DFT results

formula  system  functional  remark  ΔEB(Ga 1s, initial state) with respect to the pristine-film Ga average [eV]  initial-state Ga 1s core-level binding energy shift relative to the same atom in the defect-free structure [eV]
amorphous Ga-Zn oxide (Ga:Zn = 1:1)  Ga atom (bonded to 4 O; 3.58 Å from the defect) at an O vacancy holding one H (charge +1; as H on metal; the missing O was bonded to 2 Ga and 1 Zn; nearest metals Zn at 1.9 Å, Ga at 2.0 Å, Ga at 3.1 Å, Zn at 3.3 Å and Zn at 3.5 Å)  r2SCAN  not checked against measurements; a learned potential made the glass; without the cell's charged background, about 0.2 eV higher per unit of positive charge; with the core hole its sign may differ  0.44  -0.08
amorphous mixed oxide of indium, gallium and zinc in the atomic proportions 3:2:1  Ga atom (bonded to 4 O; 2.63 Å from the defect) at interstitial H (charge -1; as a hydroxyl; nearest metals Ga at 2.5 Å, Ga at 2.6 Å, Ga at 2.6 Å, In at 2.8 Å and In at 2.8 Å)  r2SCAN  not checked against measurements; a learned potential made the glass; it may ionize in a larger cell; metals trap two of the electrons, and in HSE06 such forms are almost never as stable as charge +1; includes a lasting rearrangement of the glass; without the cell's charged background, about 0.2 eV higher per unit of positive charge; with the core hole its sign may differ  0.05  0.04
amorphous In-Ga-Zn oxide (In:Ga:Zn = 2:3:1)  Ga atom (bonded to 4 O; 3.43 Å from the defect) at an O vacancy holding one H (charge +1; as H on metal; the missing O was bonded to 2 Ga and 1 Zn; nearest metals Ga at 1.7 Å, Ga at 1.7 Å, Zn at 2.6 Å, Ga at 3.5 Å and Zn at 3.5 Å)  r2SCAN  not checked against measurements; a learned potential made the glass; includes a lasting rearrangement of the glass; without the cell's charged background, about 0.2 eV higher per unit of positive charge; with the core hole its sign may differ  0.26  -0.05
amorphous mixed oxide of indium, gallium and zinc in the atomic proportions 1:3:2  Ga atom (bonded to 4 O; 2.87 Å from the defect) at an O vacancy holding one H (charge -1; as H on metal; the missing O was bonded to 2 Ga and 1 Zn; nearest metals Ga at 1.6 Å, Zn at 1.7 Å, Ga at 1.9 Å, Ga at 2.9 Å and Zn at 3.4 Å)  r2SCAN  not checked against measurements; a learned potential made the glass; it may ionize in a larger cell; metals trap two of the electrons, and in HSE06 such forms are almost never as stable as charge +1; without the cell's charged background, about 0.2 eV higher per unit of positive charge; with the core hole its sign may differ  -0.15  -0.07
amorphous Ga2O3  Ga atom (neighbours O at 1.79, 1.83, 1.86 and 2.03 Å; nearest metal Ga at 3.07 Å; 2.4 Å from the defect) at interstitial H (charge +1; as a hydroxyl; nearest metals Ga at 2.4 Å, Ga at 2.4 Å, Ga at 2.6 Å, Ga at 2.7 Å and Ga at 3.4 Å)  r2SCAN  not checked against measurements; a learned potential made the glass; without the cell's charged background, about 0.2 eV higher per unit of positive charge; with the core hole its sign may differ  0.76  0.73
amorphous GaZnO_x (Ga/Zn = 5/1)  Ga atom (bonded to 4 O; 3.53 Å from the defect) at interstitial H (charge +1; as a hydroxyl; nearest metals Ga at 2.5 Å, Ga at 2.6 Å, Ga at 3.1 Å, Ga at 3.4 Å and Ga at 3.5 Å)  r2SCAN  not checked against measurements; a learned potential made the glass; without the cell's charged background, about 0.2 eV higher per unit of positive charge; with the core hole its sign may differ  0.24  0.06
amorphous Ga-Zn oxide (Ga:Zn = 2:1)  Ga atom (bonded to 4 O; 3.68 Å from the defect) at interstitial H (charge +1; as a hydroxyl; nearest metals Ga at 2.4 Å, Ga at 2.6 Å, Zn at 2.6 Å, Ga at 2.6 Å and Zn at 3.2 Å)  r2SCAN  not checked against measurements; a learned potential made the glass; without the cell's charged background, about 0.2 eV higher per unit of positive charge; with the core hole its sign may differ  0.13  0.20
amorphous InGaO_x (In/Ga = 2/1)  Ga atom (neighbours O at 1.84, 1.87, 1.92 and 1.97 Å; H at 1.73 Å; nearest metal In at 3.11 Å; 1.73 Å from the defect) at an O vacancy with one H 4.3 Å away (charge -1; as H on metal; the missing O was bonded to 2 In and 1 Ga; the metals nearest to the vacant site are In at 1.8 Å, In at 2.0 Å, In at 2.2 Å, In at 2.3 Å and In at 3.8 Å)  r2SCAN  not checked against measurements; a learned potential made the glass; it may ionize in a larger cell; metals trap two of the electrons, and in HSE06 such forms are almost never as stable as charge +1; without the cell's charged background, about 0.2 eV higher per unit of positive charge; with the core hole its sign may differ  -0.24  0.11